DFT results

compound, symmetry, system, method, remark, surface energy σ [J/m²]
Sc-Rh-Zn-Sn compound Sc2Rh4ZnSn, "R-3m, rhombohedral", "(10-10) surface, 5.1 Å thick film", r²SCAN, -, 1.9
ordered Bi2Se0.5Te2.5, "C2/m, monoclinic", "(010) surface, 8.7 Å thick film", SevenNet-0 (machine-learned potential), -, 0.2
plutonium ruthenium silicide PuRu2Si2, "I4/mmm, tetragonal", "(100) surface, 4.1 Å thick film", HSE06, doubtful: it includes the strain energy of another functional's geometry, 2.3
InAlPAs, "Cm, monoclinic", "(010) surface, 6.1 Å thick film", PBEsol, -, 0.8